First-principles data

| formula | case | theory | remark | ¹⁷O quadrupole coupling constant [MHz] | electric field gradient asymmetry parameter |
|---|---|---|---|---|---|
| m-hafnium(IV) oxide | O_{i}–Sn_{Hf} complex, charge +1, spin 1/2, about C1 symmetry, nucleus: O with 1 O at 1.37 Å and 2 Hf at 2.16 to 2.55 Å, part of the defect and with the most spin | HSE06 | the sign means little, as η is near 1 | 14.4 | 0.98 |